Simulation summary

According to DFT-r2SCAN, SnIrSe [No. 14] has a distance from the electrons' edge to the other spin's of 0.00 eV, an electrons' distance to the next band at their edge of 0.75 eV, a holes' least distance to the next band, among the states near their edge of 0.42 eV, a hole mass in the lightest direction of 0.29 mₑ, a hole mass in the heaviest direction of 0.51 mₑ and a distance from the holes' edge to the other spin's of 0.00 eV. At the a calculation of effective masses (r2SCAN on HSE06's structure, without spin-orbit coupling) level, K3CuS2 [R-3c] shows a distance from the electrons' edge to the other spin's of 0.00 eV, an electrons' distance to the next band at their edge of 1.03 eV, a holes' least distance to the next band, among the states near their edge of 0.00 eV, a hole mass in the lightest direction of 5.99 mₑ, a hole mass in the heaviest direction of 34.83 mₑ and a distance from the holes' edge to the other spin's of 0.00 eV. At the a calculation of effective masses (r2SCAN on HSE06's structure, without spin-orbit coupling) level, strontium orthoplumbate (Sr2PbO4) [No. 55] shows a distance from the electrons' edge to the other spin's of 0.00 eV, an electrons' distance to the next band at their edge of 1.23 eV, a holes' least distance to the next band, among the states near their edge of 0.00 eV, a hole mass in the lightest direction of 2.49 mₑ, a hole mass in the heaviest direction of 6.90 mₑ and a distance from the holes' edge to the other spin's of 0.00 eV. According to DFT-r2SCAN, Sr2Bi2Te5 [P-3m1] has a distance from the electrons' edge to the other spin's of 0.00 eV, an electrons' distance to the next band at their edge of 0.40 eV, a holes' least distance to the next band, among the states near their edge of 0.68 eV, a hole mass in the lightest direction of 0.39 mₑ, a hole mass in the heaviest direction of 8.43 mₑ and a distance from the holes' edge to the other spin's of 0.00 eV. According to DFT-r2SCAN, HgGa2Se2 [No. 166] has a distance from the electrons' edge to the other spin's of 0.00 eV, an electrons' distance to the next band at their edge of 1.45 eV, a holes' least distance to the next band, among the states near their edge of 1.08 eV, a hole mass in the lightest direction of 0.14 mₑ, a hole mass in the heaviest direction of 2.57 mₑ and a distance from the holes' edge to the other spin's of 0.00 eV. At the a calculation of effective masses (r2SCAN on HSE06's structure, without spin-orbit coupling) level, dicalcium stannate (Ca2SnO4) [No. 55] shows a distance from the electrons' edge to the other spin's of 0.00 eV, an electrons' distance to the next band at their edge of 1.55 eV, a holes' least distance to the next band, among the states near their edge of 0.00 eV, a hole mass in the lightest direction of 2.27 mₑ, a hole mass in the heaviest direction of 4.27 mₑ and a distance from the holes' edge to the other spin's of 0.00 eV. At the a calculation of effective masses (r2SCAN on HSE06's structure, without spin-orbit coupling) level, BaCu2GeS4 [P3121] shows a distance from the electrons' edge to the other spin's of 0.00 eV, an electrons' distance to the next band at their edge of 0.64 eV, a holes' least distance to the next band, among the states near their edge of 0.00 eV, a hole mass in the lightest direction of 0.93 mₑ, a hole mass in the heaviest direction of 6.84 mₑ and a distance from the holes' edge to the other spin's of 0.00 eV. At the DFT-r2SCAN level, HgP2 [No. 194] shows a distance from the electrons' edge to the other spin's of 0.00 eV, an electrons' distance to the next band at their edge of 0.88 eV, a holes' least distance to the next band, among the states near their edge of 0.55 eV, a hole mass in the lightest direction of 0.16 mₑ, a hole mass in the heaviest direction of 0.31 mₑ and a distance from the holes' edge to the other spin's of 0.00 eV.